First-principles data

When the bond scission of adsorbed C₂H₆ that gives C₂H₅* and H* on iridium (211) is calculated with RPBE//rev-vdW-DF2 (remark: not checked against measurements), the reaction energy (each species adsorbed separately) is -0.61 eV. We ran optB88-vdW//rev-vdW-DF2 on the reaction Co(NO)* → Co* + NO* on Al/Co-terminated CoAl(110) (remark: this method puts whole depositions too far uphill; the program warned about an electronic state) and found that its reaction energy (each species adsorbed separately) is -0.05 eV. When the reaction RuO(cymene)* → RuO* + cymene* on Ru(10-15) (cymene: p-cymene) is calculated with r2SCAN+rVV10//rev-vdW-DF2 (remark: this method puts whole depositions too far uphill; a bond is so stretched that an adsorbate may be little more than its pieces), the reaction energy (each species adsorbed separately) is -0.48 eV. We ran RPBE//rev-vdW-DF2 on the elementary step CH₂CHCH₂* → CH₂CH* + CH₂* on Si-terminated PtSi(011) (b < a < c setting) (remark: not checked against measurements) and found that its reaction energy (each species adsorbed separately) is 0.71 eV.